| crystal | functional | remark | decadic logarithm of an upper limit on the reaction rate constant in cm³ per molecule per second at 100 °C in the high-pressure limit | decadic logarithm of an upper limit on the reaction rate constant in cm³ per molecule per second at 200 °C in the high-pressure limit | decadic logarithm of an upper limit on the reaction rate constant in cm³ per molecule per second at 300 °C in the high-pressure limit | decadic logarithm of an upper limit on the reaction rate constant in cm³ per molecule per second at 400 °C in the high-pressure limit |
|---|---|---|---|---|---|---|
| gas-phase reaction Sc(CH3O)2Cl + CH3OH → Sc(CH3O)3 + HCl | collision-limit rate theory on r2SCAN-D4//ωB97X-D3(BJ) | the same calculation in ωB97M-V missed its lab check on rates; no saddle was found, and the real rate may be far lower | -16.3 | -15.0 | -14.1 | -13.5 |
| gas-phase reaction Zr(OH)2F2 + H2O → Zr(OH)3F + HF | collision-limit rate theory on PBE0-D3(BJ)//ωB97X-D3(BJ) | the same calculation in ωB97M-V missed its lab check on rates; no saddle was found, and the real rate may be far lower | -16.4 | -14.8 | -13.7 | -13.0 |
| gas-phase insertion pathway from YCl3 + SiCl2 to Y(SiCl3)Cl2 | collision-limit rate theory on r2SCAN-D4//ωB97X-D3(BJ) | the same calculation in ωB97M-V missed its lab check on rates; no saddle was found, and the real rate may be far lower; a species has a lower isomer; may be far slower at low pressure; the bond is only partly broken in the product | -9.6 | -9.5 | -9.5 | -9.4 |
| vapor-phase ligand metathesis of Ta(CH3)2F3 with Al(CH3)3 giving Ta(CH3)3F2 and Al(CH3)2F | collision-limit rate theory on PW6B95-D3(BJ)//ωB97X-D3(BJ) | not checked against measurements; no saddle was found, and the real rate may be far lower | -9.5 | -9.5 | -9.4 | -9.4 |